First-principles data

r²SCAN+rVV10 run on pristine monoclinic HfO₂(1̄11), C atom (bonded to 3 H and N; C-N 1.46 Å) of intact adsorbed Sn(NMe2)4, surface coverage 0.76 nm⁻² finished: shortest bond length C-H = 1.09 Å, longest bond length C-H = 1.11 Å, height above the adsorbate-free surface's top heavy atom = 1.3 Å
PW6B95-D3(BJ)//ωB97X-D3(BJ) run on product complex of the gas-phase ligand exchange W((CH3)3CN)2(N(CH3)2)2 + BH3 → WH((CH3)3CN)2(N(CH3)2) + BH2N(CH3)2, spin-zero state (remark: not checked against measurements) finished: enthalpy at 298 K relative to the separated reactants = -198.2 kJ/mol
optB88-vdW//rev-vdW-DF2 run on loss of one F atom from adsorbed AlH₃F to the Al/Ru-terminated RuAl(110) surface, leaving AlH₃* and F* (remark: this method puts whole depositions too far uphill) finished: reaction energy (each species adsorbed separately) = 0.56 eV
r²SCAN+rVV10 run on Hf₂Si₂O₅N₂ (amorphous), reaction Si-N + HCl → Si-Cl + H-N of one molecule with one Si-N bond, lowest of all such bonds tested (remark: barely checked against measurements; a learned potential made the glass; probably about 0.2 eV too low, to judge by coupled cluster on molecules; the search is unsure in glasses with a metal; the molecule may have easier ways to react; the attacked bond doesn't fully break) finished: transition-state energy (relative to the free gas and the empty glass) = 0.76 eV
ωB97M-V/C-PCM//B3LYP-D4 run on water-induced rupture of the Si–Si bond in the model SiGe cluster Si(OH)₃-Si(SiH₃)(GeH₃)₂ in aqueous medium, 3 additional explicit water molecules, pure water, associative mechanism (remark: this method missed its lab check; the change with temperature is unreliable) finished: log10 of the Eyring rate per bond in s⁻¹ (80 °C, in pure water) = -1.5, log10 of the Eyring rate per bond in s⁻¹ (160 °C, in pure water) = -0.6
r²SCAN run on amorphous Ga-Zn oxide (Ga:Zn = 1:5), Zn atom (bonded to 4 O at 1.96 to 2.17 Å), defect-free, quenched sample 7 (remark: such values missed their lab check; a learned potential made the glass) finished: quadrupole coupling C_Q of ⁶⁷Zn = 26.5 MHz, field-gradient asymmetry η = 0.20
optB88-vdW//rev-vdW-DF2 run on loss of one H atom from adsorbed IrH(PF₃)₄ to the Ir(111) surface, leaving Ir(PF₃)₄* and H*, at a PF₃ precoverage of 1.9 per nm², surface cell area 1.61 nm² (remark: the same calculation in rev-vdW-DF2 missed its lab check on clean surfaces' barriers; an adsorbed state may be short-lived; only a state on top of the layer, and a chemisorbed one may have been missed; no saddle, as the path falls straight to the products; further bonds break past the saddle) finished: energy of the proposed path's top above the adsorbed reactant = 0.25 eV
PBEsol ΔSCF on r²SCAN geometries run on indium phosphide, cadmium incorporated on the indium sublattice neighboring a phosphorus-site vacancy (CdIn–VP), charge +2, atom: P with 1 Cd at 2.48 Å and 3 In at 2.53 to 2.57 Å, 2.5 Å from the defect (remark: such values missed their lab check, which had only other elements; one k-point can split like atoms by about 0.3 eV) finished: core-level P 2p binding-energy shift (relative to the perfect crystal) = 0.25 eV
r²SCAN run on amorphous InGaO_x (In/Ga = 1/5), Ga atom (with a share of the trapped electrons; neighbours O at 1.87, 1.91 and 1.91 Å; nearest metal In at 2.63 Å; 4.28 Å from the defect) at interstitial H (charge -1; as a hydroxyl; nearest metals Ga at 2.4 Å, In at 2.6 Å, Ga at 2.6 Å, Ga at 2.9 Å and In at 3.2 Å) (remark: a learned potential made the glass; metals trap two of the electrons, and in HSE06 such forms are almost never as stable as charge +1; includes a lasting rearrangement of the glass) finished: gain of s electrons in the atom's sphere (relative to the same atom without the defect) = 0.12
HSE run on zinc-blende GaAs [F-43m], interstitial Mo, in its lowest form at each charge finished: relaxation volume (charge +2, Fermi level at the valence band top) = 12.5 Å³, relaxation volume (charge +2, Fermi level at the conduction band bottom) = 50.0 Å³, slope of the formation energy with tensile biaxial strain in the (001) plane (charge +2, Fermi level at the valence band top) = -65 meV/%, slope of the formation energy with tensile strain under uniaxial stress along [110] (charge +2, Fermi level at the valence band top, minimum over orientations) = -36 meV/%, slope of the formation energy with tensile strain under uniaxial stress along [110] (charge +2, Fermi level at the valence band top, maximum over orientations) = -27 meV/%
ωB97X-D3(BJ) run on pre-reactive complex for the protonolysis reaction HfF₄ + PH₃ → Hf(PH₂)F₃ + HF in the gas phase, spin-zero state finished: entropy at 298 K and 1 bar relative to the separated reactants = -126.3 J/(mol K), total Hirshfeld charge on the first reactant's atoms = -0.26 e
HSE06-D3(BJ)//r²SCAN+rVV10 run on clean AlN(0001̄)-(2×2) with Al adatoms, reaction AsH3(g) → AsH2* + H* (dissociative adsorption; AsH2 goes to the Al adatom and H to the N rest atom) at an adatom and the nearest rest atom (bare Al and bare N), 1.00 nm² surface cell (remark: not checked against measurements) finished: adsorption energy before reaction (negative if bound) = -1.07 eV, reaction energy (from the separated reactants to the product) = -3.39 eV